DFT results

DFT-r2SCAN predicts that Zr2NiAl8 in P4/mmm has an average Zr Bader charge of 0.86 e, an average Ni Bader charge of -3.71 e and an average Al Bader charge of 0.25 e.
DFT-r2SCAN gives Ba2Zn4SnGe3 in P-4m2 an average Ba Bader charge of 1.24 e, an average Zn Bader charge of 0.06 e, an average Sn Bader charge of -0.32 e and an average Ge Bader charge of -0.79 e.
r2SCAN+rVV10 gives La5Ge2Sb2 in Cmce an average La Bader charge of 1.38 e, an average Ge Bader charge of -1.77 e and an average Sb Bader charge of -1.68 e.
DFT-r2SCAN predicts that Ba2NbN3 in C2/c has an average Ba Bader charge of 1.42 e, an average Nb Bader charge of 2.19 e and an average N Bader charge of -1.67 e.
DFT-r2SCAN gives La10Sn4N3 in I4/mmm an average La Bader charge of 1.34 e, an average Sn Bader charge of -1.97 e and an average N Bader charge of -1.84 e.
r2SCAN+rVV10 predicts that RbSnS3 in P-1 has an average Rb Bader charge of 0.84 e, an average Sn Bader charge of 1.63 e and an average S Bader charge of -0.82 e.
r2SCAN+U predicts that CoFe2(PO4)3 in R-3c has an average Co Bader charge of 1.81 e, an average Fe Bader charge of 2.05 e, an average P Bader charge of 3.90 e and an average O Bader charge of -1.47 e.
DFT-r2SCAN predicts that Th2Ni2Te in C2/m has an average Th Bader charge of 1.63 e, an average Ni Bader charge of -1.00 e and an average Te Bader charge of -1.25 e.